Calculated properties

At the PET-OMAD-S (machine-learned potential) level, monoclinic lanthanum yttrium indium selenide (LaY₂In₃Se₆) (space group C2/m) shows a shear sound speed (polycrystalline) of 1.807 km/s and a ΘD (elastic) of 197.6 K. At the WC level, orthorhombic titanium vanadium ruthenium silicide (TiVRuSi₂) (space group Pmc2₁) shows a mean density of states in a window of roughly ±0.4 eV centred on EF of 0.852 states/eV per atom.